DFT results

With HSE06, we obtain for Ru substituting for Rh in ScZnRhO4 (space group Imma) (1 in 4) (remark: doubtful: it includes the strain energy of another functional's geometry) a substitution energy of 0.21 eV.